formula & symmetry & case & functional & calculated energy band gap [eV] \\
\hline
Ga7N2P5 & I-4m2 & +2.25% uniaxial strain along [001], other dimensions held & hybrid DFT (HSE06) & 1.09 \\
B4 Co1 Cr4 Ni1 & Pmmm & (100) in-plane biaxial strain of +1% & OFR2 & 0.00 \\
Al2 Cu1 Mo1 & P4/mmm & (100) in-plane biaxial strain of +2.4% & rSCAN & 0.00 \\
CO₂ phase III & - & - & HSE06+D3 & 8.33 \\
Pd6AuCu2Sn3 & Pmmm & -2.25% biaxial strain in the (010) plane, other dimensions held & hybrid DFT (HSE06) & 0.00 \\
Cr5 Ni3 & Cmmm & - & rVV10 & 0.00 \\
MgBeSi2As4 & I-4 & -3% biaxial strain in the (001) plane & hybrid DFT (HSE06) & 1.69 \\
Ag2 Cr1 O2 & P3̄m1 & parallel spin configuration & HSE12s & 0.00 \\